Ba2GaTaO6 in Fm-3m, electrons in the conduction band by HSE06 + SOC -> Seebeck coefficient at 300 K (doping 1e+18 per cm³) -620 μV/K, Seebeck coefficient at 300 K (doping 1e+19 per cm³) -423 μV/K, Seebeck coefficient at 300 K (doping 1e+20 per cm³) -235 μV/K, Seebeck coefficient at 300 K (doping 1e+21 per cm³) -103 μV/K
manganese metavanadate in C2/c by r2SCAN+U (remark: without LO-TO splitting) -> top optical phonon 949 cm⁻¹
Ca6Sn2NF in Fm-3m by DFT (r2SCAN) -> electronic permittivity 14.4, ionic permittivity 14.1, refractive index 3.80, birefringence 0.000, reflectance below the gap 0.340, electronic polarisability 45.6 Å³ per formula unit
ordered Ba0.75Sr0.25F2 in I4/mmm by DFT (r2SCAN) -> highest phonon frequency 351 cm-1, highest longitudinal phonon frequency at gamma 351 cm-1, mean phonon frequency 189 cm-1, Debye temperature of the mean phonon frequency 362 K, widest phonon gap 28 cm-1, zero point energy 35.1 meV/atom
(H3O)2ZrF6 in C2/c, electrons in the conduction band by HSE06 + SOC (remark: The electrons are so heavy that they may hop rather than move in bands, which the calculation assumes) -> highest power factor over relaxation time (300 K) 3.6 ×10¹⁰ W/(m K² s), highest power factor over relaxation time (600 K) 3.9 ×10¹⁰ W/(m K² s), highest power factor over relaxation time (900 K) 3.4 ×10¹⁰ W/(m K² s)
AgZrF5 in Immm, electrons in the conduction band by r2SCAN + SOC -> highest power factor over relaxation time (300 K) 7.8 ×10¹⁰ W/(m K² s), highest power factor over relaxation time (600 K) 24 ×10¹⁰ W/(m K² s), highest power factor over relaxation time (900 K) 43 ×10¹⁰ W/(m K² s)
AuSiP in R3m by DFT (r2SCAN) (remark: signs depend on the cell's orientation) -> ions' part of the Pockels coefficient (r33) -0.11 pm/V, ions' part of the Pockels coefficient (r22) -0.15 pm/V, ions' part of the Pockels coefficient (r13) 0.12 pm/V, ions' part of the Pockels coefficient (r51) 0.08 pm/V
Gd3MgAlS7 in P63 by DFT (r2SCAN) -> mean phonon frequency (Gd) 99 cm-1, mean phonon frequency (Mg) 263 cm-1, mean phonon frequency (Al) 338 cm-1, mean phonon frequency (S) 240 cm-1
AgBiMo4O14 in I4, mobile holes (h⁺) by r2SCAN + SOC (remark: The holes are so heavy that they may hop rather than move in bands, which the calculation assumes) -> Seebeck coefficient at 900 K (doping 1e+18 per cm³) 782 μV/K, Seebeck coefficient at 900 K (doping 1e+19 per cm³) 584 μV/K, Seebeck coefficient at 900 K (doping 1e+20 per cm³) 385 μV/K, Seebeck coefficient at 900 K (doping 1e+21 per cm³) 182 μV/K
Ag2Sc2GeO6 in C2/m, at 600 K by DFT (r2SCAN) -> lattice thermal conductivity 5.3 W/(m K), isotopically pure lattice thermal conductivity 5.3 W/(m K), lattice thermal conductivity in 100 nm grains 4.0 W/(m K), lattice thermal diffusivity 1.9 mm²/s, isochoric heat capacity 2.76 MJ/(m³ K), heat capacity weighted anharmonic linewidth percent of frequency 7.0
MnFeGaO4 in Imma by r2SCAN+U and HSE06 -> static permittivity 13
Te2SO4F6 in P212121 by DFT (r2SCAN) -> elastic constant (C11) 17.3 GPa, elastic constant (C12) 7.1 GPa, elastic constant (C13) 8.1 GPa, elastic constant (C22) 26.7 GPa, elastic constant (C23) 15.4 GPa, elastic constant (C33) 24.1 GPa